Simulation summary

## amorphous Hf91Mg9 oxide
r2SCAN meta-GGA results
remark: a learned potential made the glass
ε$_s$: 18.9